DFT results

Formula & Space group & Case & Functional & Result \\
\hline
AgGaAl2Sb2Te2 & P-4m2 & - & r2SCAN+rVV10 & elastic shear modulus 23 GPa; Young modulus 59 GPa \\
tetragonal PON(001) surface & P4$_1$, #76 & - & r²SCAN & E$_{surf}$ 1.28 J m⁻² \\
trigonal MgZr$_2$N$_3$ & P$\bar{3}$m1, #164 & - & r2SCAN+rVV10 & bulk modulus B$_0$ 213 GPa \\
rhombohedral ScTi$_2$B$_6$(10$\bar{1}$2) surface & R$\bar{3}$m, #166 & - & r²SCAN & E$_{surf}$ 3.29 J m⁻² \\
tetragonal Li$_2$MgHgP$_2$ & I$\bar{4}$2d, #122 & - & r²SCAN & formation energy from the elements -0.62 eV atom⁻¹ \\
cubic Nb$_6$PtAl(201) surface & Pm$\bar{3}$, #200 & - & r²SCAN & work function 4.10 eV \\
tetragonal ordered Ga$_{0.5}$Al$_{0.5}$Sb & P$\bar{4}$m2, #115 & - & Meep, on r2SCAN with the gap of HSE06 & extinction ratio of the wire-grid polariser at a wavelength of 365 nm 32.3 dB; wire-grid polarizer transmittance at 365 nm 59 % \\
SbTeI & Pnma & carriers: electrons & HSE06 & HSE06 electron effective mass along the lightest direction 0.23 m0; largest principal electron effective mass (HSE06) 0.77 m0; assured conduction-band density of states effective mass at the HSE06 level 0.71 m0; n-type Fermi surface complexity factor N$_v$*K* from HSE06 5.8; assured electron Fermi-surface complexity factor N$_v$*K* at the HSE06 level 1.4; HSE06 minimum direct CB1–CB2 splitting near the CBM 0.00 eV \\
monoclinic CaMgN & C2/m, #12 & - & r²SCAN & elastic shear modulus 24 GPa; Young modulus 61 GPa \\
orthorhombic ordered Mg$_{0.5}$Zn$_{0.5}$O & Pna2$_1$, #33 & - & Boltzmann equation in r2SCAN & Wigner coherence term as a fraction of the total lattice thermal conductivity at 300 K (r2SCAN, Boltzmann transport) 1.00 %; κ$_L$ anisotropy (max/min) at 300 K from the r²SCAN phonon BTE 1.19; smallest eigenvalue of the κ$_L$ tensor at 300 K (r2SCAN-BTE) 23.78 W/(m K); ⟨Γ/ω⟩ (phonon BTE, r2SCAN, 300 K) 0.86 %; directionally averaged lattice thermal conductivity κ$_L$ at 300 K from the r2SCAN phonon BTE 25.41 W/(m K); direction-averaged κ$_L$ (r2SCAN, 300 K, 20 nm grains) 5.9 W/(m K) \\
tetragonal Li$_5$CuBi$_2$ & P$\bar{4}$m2, #115 & - & r²SCAN & atomic volume 18.0 A^3/atom \\
SiPOF5 & Cm & - & HSE06+D3 & formation energy from the elements -2.79 eV atom⁻¹ \\